Simulation summary

GGA-PBEsol predicts that a neutral Mn-site vacancy (V(Mn)) in MnCo7 in P4/mmm, no. 123 (32-atom cell, Co-rich) (remark: doubtful) has a defect formation energy of 2.17 eV.
GGA-PBEsol gives a neutral Se vacancy (site 5 of 7) in Cd4Zn4Se7Te in P3m1 (48-atom cell, from the pure elements) a defect formation energy of 3.03 eV.
r2SCAN meta-GGA predicts that neutral antisite As on the Cd sublattice (As(Cd)) in CdPbAs2 in I-42d, no. 122 (32-atom cell, from the pure elements) has a defect formation energy of 1.54 eV.
PET-OMAD-S (machine-learned potential) gives a neutral Te-site vacancy (V(Te)) (site 1 of 3) in Hf5Se7Te3 in P3m1, no. 156 (45-atom cell, from the pure elements) (remark: doubtful: it includes the strain energy of another functional's geometry) a defect formation energy of 2.54 eV.
r2SCAN+D3(BJ)-ATM gives a neutral Ta-site vacancy (V(Ta)) in Hf3Ta2NbC6 in P-1, no. 2 (24-atom cell, from the pure elements) (remark: doubtful: it includes the strain energy of another functional's geometry) a defect formation energy of 6.89 eV.
r2SCAN+D3(BJ) gives neutral antisite vanadium on the Mo sublattice (next to 8 Mo) in VMo6 in R-3m, no. 166 (28-atom cell, Mo-rich) a defect formation energy of 0.16 eV.
GGA-PBEsol gives neutral antisite Ge on the Si sublattice (Ge(Si)) (site 1 of 2) in Ge3Si2 in I-4m2, no. 119 (30-atom cell, Si-rich) a defect formation energy of -0.05 eV.
mBEEF predicts that the neutral H interstitial (H(i)) in PdCu3 in P63/mmc, no. 194 (24-atom cell, Pd-rich) (remark: doubtful: it includes the strain energy of another functional's geometry) has a defect formation energy of 0.32 eV.
GGA-PBEsol gives the neutral Sb self-interstitial (Sb(i)) in HfZrCSb in P63mc, no. 186 (32-atom cell, from the pure elements) (remark: doubtful: two programs disagree under PBEsol) a defect formation energy of 7.29 eV.
r2SCAN meta-GGA predicts that a neutral Bi vacancy in BaPd4Bi2 in P42/mnm (28-atom cell, from the pure elements) has a defect formation energy of 1.31 eV.
HSE06 hybrid DFT predicts that a neutral Au-site vacancy (V(Au)) in Mg4AuCu in I422, no. 97 (48-atom cell, from the pure elements) (remark: doubtful: it includes the strain energy of another functional's geometry) has a defect formation energy of 2.02 eV.
GGA-PBEsol predicts that a neutral Hg-site vacancy (V(Hg)) (site 2 of 2) in MgCdHgS3 in Cm, no. 8 (24-atom cell, from the pure elements) (remark: doubtful) has a defect formation energy of 3.15 eV.
r2SCAN meta-GGA gives a neutral Pb vacancy (site 1 of 2) in LiAlPb2O6 in R3 (40-atom cell, from the pure elements) a defect formation energy of 8.32 eV.
r2SCAN meta-GGA predicts that the neutral Te self-interstitial (Te(i)) in Pb4Se3Te in I4/mmm, no. 139 (32-atom cell, from the pure elements) has a defect formation energy of 2.23 eV.
HSE06 hybrid DFT gives a neutral Te-site vacancy (V(Te)) (site 1 of 2) in Mo2SSeTe2 in Pm, no. 6 (36-atom cell, from the pure elements) (remark: doubtful: it includes the strain energy of another functional's geometry) a defect formation energy of 2.58 eV.
r2SCAN+D3(BJ) predicts that a neutral Ga-site vacancy (V(Ga)) (site 2 of 2) in InGaAs2 in I-42m, no. 121 (32-atom cell, from the pure elements) has a defect formation energy of 3.67 eV.
GGA-PBEsol predicts that the neutral Ga self-interstitial (Ga(i)) in Ga3Al3P4Sb2 in Cm, no. 8 (36-atom cell, from the pure elements) has a defect formation energy of 2.41 eV.
r2SCAN meta-GGA predicts that a neutral F interstitial in CsZnAs in P63/mmc (24-atom cell, from the pure elements) has a defect formation energy of -3.74 eV.
r2SCAN+D3(BJ)-ATM gives a neutral Ta vacancy (site 2 of 2) in Ta2NbV3N6 in P-6 (36-atom cell, from the pure elements) a defect formation energy of 4.99 eV.
GGA-PBEsol predicts that a neutral Pt-site vacancy (V(Pt)) (site 1 of 3) in Sr2Pt4Ga3Sb in P-4m2, no. 115 (30-atom cell, from the pure elements) has a defect formation energy of 1.22 eV.
SevenNet-l3i5 (machine-learned potential) gives a neutral Sn-site vacancy (V(Sn)) (next to 3 In, 4 Ni and 2 Rh) in RhNi5In3Sn3 in Pmm2, no. 25 (24-atom cell, from the pure elements) a defect formation energy of 1.86 eV.
GGA-PBEsol predicts that the neutral Te self-interstitial (Te(i)) in MgZn7Se2Te6 in P1, no. 1 (32-atom cell, from the pure elements) has a defect formation energy of 1.95 eV.
OFR2 predicts that neutral antisite Ga on the Au sublattice (Ga(Au)) in LaAuGa2 in R-3m, no. 166 (32-atom cell, from the pure elements) (remark: doubtful: it includes the strain energy of another functional's geometry) has a defect formation energy of 0.43 eV.
r2SCAN+D3(BJ)-ATM+SOC predicts that a neutral Te-site vacancy (V(Te)) (site 1 of 4) in MgBeCd2Te4 in Cm, no. 8 (48-atom cell, from the pure elements) (remark: doubtful: it includes the strain energy of another functional's geometry) has a defect formation energy of 3.39 eV.